{"compound": "OH-terminated α-cristobalite SiO2(101) bearing 4.9 single Si–OH groups per square nanometer", "system": "C atom (in C4H11O2Si; bonded to 3 H and O) of the adsorbed product of the step O-Si(nPr)(OMe)2* + H2O → O-Si(nPr)(OH)(OMe)* + MeOH (earlier: Si(nPr)(OMe)3 binds at O-H and loses OMe as MeOH), adsorbed at a surface density of 0.61 × 10¹⁴ per cm²", "method": "r²SCAN ΔSCF on r²SCAN+rVV10 geometries", "remark": "not checked against measurements; the product may have lower forms", "core-level C 1s binding-energy shift (relative to C bonded to 3 H and O in gaseous Si(nPr)(OMe)3) [eV]": -0.21, "initial-state part of the C 1s shift (relative to C bonded to 3 H and O in gaseous Si(nPr)(OMe)3) [eV]": 0.47, "final-state (screening) part of the C 1s shift (relative to C bonded to 3 H and O in gaseous Si(nPr)(OMe)3) [eV]": -0.68}
{"compound": "Mo(110) (clean surface)", "system": "C atom (bonded to 2 F and C, and to Mo of the surface) of intact adsorbed hexafluorobutadiene, adsorbed at a surface density of 0.89 × 10¹⁴ per cm²", "method": "r²SCAN ΔSCF on r²SCAN+rVV10 geometries", "remark": "not checked against measurements; at best metastable, as a reacted form is lower", "work-function-corrected C 1s BE shift (adsorbate-free surface Φ added) relative to C bonded to 2 F and C in gas-phase C4F6 [eV]": -3.92, "C 1s XPS shift, initial-state part (ref. C bonded to 2 F and 1 C in C4F6 gas, Φ of adsorbate-free surface added) [eV]": -0.86, "C 1s binding-energy shift due to final-state screening (relative to C with bonds to 2 F and C in C4F6 vapour, after adding the adsorbate-free surface's work function) [eV]": -3.06}
{"compound": "Ru(0001) (clean surface)", "system": "C atom (bonded to H and 2 C, and to Ru of the surface) of intact adsorbed acetylacetone (enol), adsorbed at a surface density of 0.99 × 10¹⁴ per cm²", "method": "RPBE ΔSCF on r²SCAN+rVV10 geometries", "remark": "not checked against measurements", "core-level C 1s binding-energy shift (relative to C bonded to H and 2 C in gaseous Hacac, after adding the adsorbate-free surface's work function) [eV]": -0.77}
{"compound": "bare Si(100), with buckled dimers (p(2×2))", "system": "C atom (in CH3; bonded to 3 H, and to Si of the surface) of reacted AlMe2Cl (split into CH3AlCl (on Si) and CH3 (on Si)), coverage 0.85 per nm²", "method": "PBEsol ΔSCF on r²SCAN+rVV10 geometries", "remark": "not checked against measurements; other products may be lower", "ΔBE(C 1s) vs. C bonded to 3 H and Al in AlMe2Cl(g) [eV]": -1.28}